Computed values

| crystal | space group | system | theory | remark | result |
|---|---|---|---|---|---|
| V2Al5Ge5 | Cmcm, No. 63 | crystal structure from r2SCAN, cell edges a, c, b in order of increasing length | PBEsol | - | average Fermi velocity 3.98 ×10⁵ m/s |
| RhAl | Pm-3m | interstitial O, most stable site, O next to 2 Al, O taken from H2O with release of H2 | r2SCAN | not checked against measurements | dissolution energy neglecting zero-point vibrations 2.80 eV; zero-point-corrected energy of solution ΔE_sol 2.57 eV |
| non-crystalline In–Ga–Zn oxide with [In]:[Ga]:[Zn] = 1:4:1 | - | O atom (bonded to 2 In and 1 Ga at 1.87 to 2.08 Å), no defects, quench #2 | r2SCAN | such values missed their lab check; a learned potential made the glass | ¹⁷O quadrupolar coupling constant C_Q 4.46 MHz; EFG tensor asymmetry 0.70 |
| two-atom system of uncharged Nb and Mo in free space | - | lowest electronic state found, relative to the separated-atom limit | scalar-relativistic ωB97M-V | not checked against measurements | pair interaction energy at an interatomic distance of 0.3 Å 10342.7 eV; pair interaction energy at an interatomic distance of 0.35 Å 7009.6 eV; pair interaction energy at an interatomic distance of 0.4 Å 4992.3 eV; pair interaction energy at an interatomic distance of 0.45 Å 3503.0 eV; pair interaction energy at an interatomic distance of 0.5 Å 2513.4 eV; pair interaction energy at an interatomic distance of 0.6 Å 1405.9 eV |
| hydroxylated (-111) surface of monoclinic ZrO2, with 4.5 bridging OH groups per nm² | - | reaction C2H3O2* + H2O → AcOH + OH* at a full inhibitor layer of acetic acid (bound by AcOH + OH* → C2H3O2* + H2O; 4.5 per nm²), 1.33 nm² supercell, gas pressure 10 Pa | transition-state theory on rev-vdW-DF2//r2SCAN+rVV10 | r2SCAN+rVV10 missed its lab check on layers' densities and losses; a higher saddle may lie on the way; the saddle may be that of another motion | Arrhenius parameter Ea for the rate constant from the adsorbed state at 250 °C 1.36 eV; log10[k(250 °C)/s⁻¹] for the adsorbed precursor state reacting -0.3; decadic logarithm of the reverse reaction rate constant, k in s⁻¹, at 250 °C 11.4; log10 of the reaction probability at 250 °C -7.7 |
| hydrogen interstitial (H_i) in a-In-Ga-Zn-O with In:Ga:Zn = 1:1:2 | - | S4 (162-atom structural model) | HSE06 + transition-state theory with r2SCAN prefactors | a learned potential made the glass; the activation energy is too high, to judge by measurements | activation energy of the defect diffusion coefficient, charge +1, 100–400 °C 1.50 eV; log₁₀(D₀ / cm² s⁻¹) for charge state +1, 100–400 °C -1.4 |
| 2H-MoSe2 (P63/mmc) with Ta on 4.17% of the Mo sites (6.7×10²⁰ cm⁻³) | - | bulk layered crystal, periodic array of neutral dopants, at the undoped r2SCAN+rVV10 lattice, no spin-orbit coupling | TASK on r2SCAN+rVV10 geometries | not checked against measurements; the sampled k-points may miss some valleys | Fermi energy below the valence band edge for jellium doping of the pure host to the same hole density 0.304 eV |
| [Fe(C6H5N3)(H2O)5]²⁺(aq) ⇌ [Fe(C6H4N3)(H2O)5]⁺(aq) + H⁺(aq) | - | ligand, in any protonation state: benzotriazole | ωB97M-V/SMD//B3LYP-D4 with no outer waters and a literature proton hydration energy | this method missed its lab check; the method's mean absolute error on like measurements is 4.1 log units | acid ionization constant (pK_a) at 25 °C 5.1; standard molar Gibbs energy of reaction at 25 °C 29.2 kJ mol⁻¹ |
| monoclinic HfO2 | - | complex of substitutional N on the O site and a missing O atom, charge +1, on the O site with 3 Hf at 2.04 to 2.14 Å and the O site with 4 Hf at 2.14 to 2.25 Å, atom: Hf with 5 O at 2.05 to 2.25 Å and 1 N at 2.07 Å, 2.1 Å from the defect | r2SCAN ΔSCF | such values missed their lab check, which had only other elements; the frozen core may make Hf's shifts 10 to 20% too large | Hf 4f core-level shift (CLS) referenced to the ideal bulk crystal -0.19 eV; initial-state Hf 4f binding-energy shift with respect to the pristine crystal -0.09 eV; core-hole screening component of the hafnium 4f XPS chemical shift vs. the defect-free crystal -0.10 eV |
| Si(100)-(2×1):H with one H on each dimer atom | - | etch step (*Si)2SiF2 + HF(g) + NH3(g) → (*Si)SiF3 + *SiH + NH3(g) (HF breaking the Si-Si back bond, with NH3 as the proton's relay; once the site has reacted with 1 HF), 1.18 nm² supercell | transition-state theory on r2SCAN+rVV10 | this method missed its lab check on barriers | log10 of the rate coefficient in s⁻¹ for crossing the activation barrier from the adsorbed state, 25 °C 3.8; log10 of the rate coefficient in s⁻¹ for crossing the activation barrier from the adsorbed state, 250 °C 7.2; log10 of the rate coefficient in s⁻¹ for crossing the activation barrier from the adsorbed state, 600 °C 9.0 |
| CHCH2CH2C* → CCH2CH2C* + H* on Ir(111) | - | - | rev-vdW-DF2 | not checked against measurements | reaction energy E_rxn, non-interacting separate adsorbates -0.63 eV |
| O-covered Mo(110) (0.50 ML, threefold sites, 2×1) | - | surface O atom (bonded to 3 Mo, and to Si of the adsorbate; 0.3 Å above the adsorbate-free surface's top heavy atom) beside reacted SiH3(NMe2) (split into C2H8NSi (on Mo and O) and H (on Mo)), adsorbed at a surface density of 0.89 × 10¹⁴ per cm² | PBEsol ΔSCF on r2SCAN+rVV10 geometries | its lab check passed, but had no case like this; other products may be lower | O 1s core-electron binding energy (CEBE) from EF on a scale anchored to one measured line 531.93 eV |
| rocksalt MgO with 4 Mg replaced by Be in a supercell of 16 formula units | - | one quasi-random cell, (001) film clamped to the lattice of TiN, space group P1, pseudocubic axes a ≤ b | LDA | the same calculation in r2SCAN+rVV10 missed its lab check; r2SCAN+rVV10 missed a lab check of how strain shifts anatase's soft mode | wavenumber of the soft transverse optical phonon polarised along a 383 1/cm; frequency of the soft mode polarized along b 383 1/cm; soft-mode frequency ωs in the c direction 503 1/cm; a-axis soft-mode contribution normalized to the a-axis ionic dielectric constant 0.10; soft-mode share of the b-axis lattice permittivity 0.14; relative weight of the soft mode in the phonon part of the permittivity (E ∥ c) 0.10 |
| Sb_4 cluster adsorbed on Ta(110) | - | without surface reaction | r2SCAN+rVV10 | this method missed its lab check; a much lower form may have been missed | energy of the heaped or upright form less the flat-lying form 4.87 eV |
| GaN:Si (P6_3mc, N_Si = 6.1×10²⁰ cm⁻³, substitutional on 1.39% of the N sublattice) | - | periodic neutral impurities, r2SCAN lattice of the undoped host | r2SCAN | not checked against measurements | mean lattice strain Δa/a on cell relaxation 0.347 %; (c − c₀)/c₀ expected on cell optimisation 0.476 %; basal-plane strain upon cell relaxation 0.282 %; Δa/a per unit doping concentration 5.68 Å^3; calculated band gap change due to dopant-induced lattice strain alone -0.076 eV |
| dissociative electron attachment to gas-phase BeBr yielding Br⁻ and Be | - | - | r2SCAN-D4//ωB97X-D3(BJ) | not checked against measurements | thermochemical threshold Eth(0 K) 0.29 eV |
| bixbyite In2O3 | - | complex of substitutional Ge on the In site and substitutional N on the O site, charge +3, spin 1/2, on the In site with 6 O at a mean 2.19 Å, about C1 symmetry, nucleus: O with 1 Ge at 1.93 Å and 3 In at 2.19 to 2.28 Å, 2.87 Å from the atom with the most spin | r2SCAN on HSE06 geometries | - | quadrupolar coupling constant χ of oxygen-17 -3.40 MHz; spin density integrated over the atom's Voronoi cell 0.020 electrons |
| TiN | Fm-3m, No. 225 | type A step edge (close-packed, square-microfaceted) on the nitrogen-terminated (111) face, 1 ML step without reconstruction, from vicinal (113) (w_terrace = 4.3 Å), 2nd most stable step-edge termination at mid-range μ in PBEsol, CN_min = 3 (Ti), ΔN_N = −1.3 per period referenced to bulk and terraces | PBEsol | the same calculation in r2SCAN+rVV10 missed its lab check; the unreconstructed terrace may be unstable against steps | E_step per period (μ halfway between the pure-element limits) -363 meV; step line energy at the midpoint of the chemical potential range bounded by the pure elements -121.8 meV/Å; formation energy per step period at the chemical potential of elemental titanium -2954 meV; formation energy per step period at the chemical potential of elemental nitrogen 2229 meV |
| two-atom system of uncharged Se and Y in free space | - | lowest electronic state found, relative to the separated-atom limit | scalar-relativistic CCSD(T) | not checked against measurements; less sure, as one determinant describes the pair poorly | pair interaction energy at an interatomic distance of 0.5 Å 2114.9 eV; pair interaction energy at an interatomic distance of 1.3 Å 51.09 eV |
| the gas-phase dissociation AlHMeCl⁺ → AlHCl⁺ + CH3 | - | - | ωB97M-V//ωB97X-D3(BJ) | not checked against measurements | ΔE_diss(0 K) 1.08 eV |
| V substituting for W in a free-standing 2H-WTe2 monolayer | - | - | dielectric-dependent range-separated hybrid r2SCAN | such values missed their lab check | (0/-) level relative to the valence band maximum 0.76 eV; (0/-) level's depth below the conduction band minimum 1.14 eV; charge-state transition energy E(0/-1) on the absolute vacuum scale -4.44 eV |
| germanium (100) surface, initially bare with p(2×2) buckled dimers, with 7.8 × 10¹⁴ H atoms/cm² adsorbed | - | 1.28 nm² supercell | rev-vdW-DF2//r2SCAN+rVV10 | a rebuilt layer, which a real surface needn't reach; r2SCAN+rVV10 missed its lab check on level shifts | ΔV_vac relative to the unmodified surface, referenced to the bulk-like potential in the slab interior -0.07 eV |
| the aqueous conversion of [ZrCl(OH)4(H2O)]⁻ (distorted octahedral, singlet) to [ZrCl(OH)4]⁻ (trigonal bipyramidal, singlet) | - | balanced by liquid water | LC-ωPBE-D3(BJ)/SMD//B3LYP-D4 with no outer waters | not checked against measurements | Gibbs energy change under standard-state conditions at 25 °C -1.5 kJ mol⁻¹ |
| the Zr adatom on Si-terminated C49 ZrSi2(021) | - | top atoms shifted to the lowest form found in the cut's own cell | PBEsol | the same calculation in r2SCAN missed its lab check on pure metals' adatoms; a lower path may exist; uses lower magnetic states in which it wasn't relaxed | migration barrier across [100] 1.35 eV; diffusion activation energy Q = E_f + Em across [100], stoichiometric crystal at 300 °C 3.29 eV |
| interstitial hydrogen near the interface between amorphous HfO2 and the underlying amorphous In3GaZn2O8 | - | host a-HfO2, depth from interface 2: 6.2 Å, bonded neighbors: 1 O at q = +1, 3 Hf at q = -1 | r2SCAN | one site in one model; one charge is only metastable; the H stays a proton, with its electrons on the stack's own atoms; a charge may be bound only by the small cell; the same calculation in HSE06 missed its lab check | ε(+1/0) − E_VBM, a-In3GaZn2O8 4.94 eV |
| beta-Si3N4 | P63/m | vacancy of N, charge -3, on the N site with 3 Si at 1.73 to 1.74 Å, atom: Si with 3 N at 1.84 to 1.87 Å and 1 Si at 2.44 Å, 1.5 Å from the defect | r2SCAN ΔSCF | such values missed their lab check; the frozen core may make Si's shifts 10 to 20% too large | Si 2p core-level shift (CLS) referenced to the ideal bulk crystal -3.94 eV; initial-state Si 2p binding-energy shift with respect to the pristine crystal -3.13 eV; core-hole screening component of the silicon 2p XPS chemical shift vs. the defect-free crystal -0.81 eV |
| monoclinic (P21/c) HfO2 with Y on 6.25% of the cation sites, Gd on 6.25% of the cation sites and compensating vacancies on 3.12% of the O sites | - | stress-free, one quasi-random Hf28Y2Gd2O62 cell | PBEsol | not checked against measurements | ⟨ε∞⟩ 4.82 |
| diffusion of the Si vacancy in bulk C11b WSi2 | - | - | RPBE | not checked against measurements | migration barrier Em 0.62 eV |
| clean W(110) | - | ordered monolayer of the alcohol C12H26O (R-OH → RO* + ½ H2, R = dodecyl), 1-molecule cell, 3.54 molecules/nm² | optB88-vdW on rev-vdW-DF2 geometries | not checked against measurements; noisy by about 0.05 eV | surface work function prior to functionalisation 5.06 eV |
| wurtzite GaN with Sc on 8.33% of the cation sites | - | (0001) film at -1% biaxial strain, one quasi-random Ga44Sc4N48 cell, single domain | r2SCAN | not checked against measurements | second-order elastic constant C11 351 GPa; second-order elastic constant C12 147 GPa; second-order elastic constant C13 109 GPa; second-order elastic constant C33 372 GPa; second-order elastic constant C44 88 GPa |
| a shorted capacitor of wurtzite Al0.67Sc0.33N (0001) between Pt(111) electrodes | - | 16 cation planes thick, ordered alloy with zigzag chains of the rarer cation, fcc Pt strained to fit the film, abrupt single-domain model, at the interface that the polarization points toward | r2SCAN+rVV10 | not checked against measurements | 2D density of Al(film)···Pt(electrode) close contacts 7.2 per nm²; closest Al(film)···Pt(electrode) contact 2.52 Å; mean interfacial bond length between film Al and electrode Pt 2.54 Å; 2D density of Sc(film)···Pt(electrode) close contacts 14.5 per nm²; closest Sc(film)···Pt(electrode) contact 2.70 Å; mean interfacial bond length between film Sc and electrode Pt 3.13 Å |
| the gas-phase reaction TeCl(OSiMe3) → TeCl + OSiMe3 | - | - | ωB97M-V//PBE0-D3(BJ) | not checked against measurements; spin-orbit coupling is treated only roughly | enthalpy of bond dissociation at 298 K 272.8 kJ mol⁻¹; ΔrG (298 K, 1 bar) 225 kJ mol⁻¹; ΔrG (500 K, 1 bar) 190 kJ mol⁻¹; ΔrG (700 K, 1 bar) 155 kJ mol⁻¹ |